Calculated properties

With r2SCAN+rVV10, we obtain for monoclinic C14H6F8Si (C2/c) a hole effective mass mh* at 6° from the (100) normal of 1.6 m₀ and an effective hole mass along a direction tilted 6° from the c axis of 14 m₀. With DFT-r2SCAN, we obtain for orthorhombic Cu6Sc5Y (Immm) a distance between the nearest scandium and copper atoms of 2.74 Å and a distance between the nearest yttrium and copper atoms of 2.94 Å. Calculations on hexagonal CrTi (P63/mmc) with DFT-r2SCAN yield a Ti 3d contribution to N(EF) in states per eV per Ti atom of 0.46 and a Cr 3d contribution to N(EF) in states per eV per Cr atom of 0.23. Calculations on tetragonal Al2Rh3Nb (P4/mmm) with DFT-r2SCAN yield a second-order elastic constant C11 of 403 GPa, a second-order elastic constant C12 of 117 GPa, a second-order elastic constant C13 of 156 GPa, a second-order elastic constant C33 of 364 GPa, a second-order elastic constant C44 of 131 GPa and a second-order elastic constant C66 of 98.6 GPa. Calculations on triclinic C8H13Cl2N5O4Zn (P-1) with r2SCAN+rVV10 yield a number of electrons in occupied 2p states per N atom of 3.6, a N 2p-band center vs. VBM (occupied states) of -5.35 eV, a number of electrons in occupied 1s states per H atom of 0.6, a H 1s-band center vs. VBM (occupied states) of -6.49 eV, a number of electrons in occupied 3p states per Cl atom of 5.7 and a Cl 3p-band center vs. VBM (occupied states) of -1.83 eV. With DFT-r2SCAN, we obtain for monoclinic Sn2Au5Sr2 (C2/m) a product of resistivity and electron mean free path along the least favourable axis of 26.6 ×10⁻¹⁶ Ω m². With DFT-r2SCAN, we obtain for monoclinic GaAuS2 (Cc) an E above hull of 34 meV atom⁻¹, a cohesive energy Ec of 3.56 eV per atom, a crystal density of 6.26 g/cc and a SOC-corrected formation energy of -0.506 eV per atom. Calculations on monoclinic Sn3RhMg (C2/m) with DFT-r2SCAN yield a number of electrons in occupied 4d states per Rh atom of 8.6, an occupied Rh 4d band center relative to the Fermi level of -2.64 eV, a number of electrons in occupied 5s states per Sn atom of 1.5, an occupied Sn 5s band center relative to the Fermi level of -7.12 eV, a number of electrons in occupied 5p states per Sn atom of 2.7 and an occupied Sn 5p band center relative to the Fermi level of -3.08 eV.